2H-molybdenum disulfide (space group P63/mmc), As_S center, +1.5% biaxial strain in the (0001) plane, 1/16 doping by PBE+D2 (remark: doubtful: it includes the strain energy of another functional's geometry) → substitution energy E_sub 1.89 eV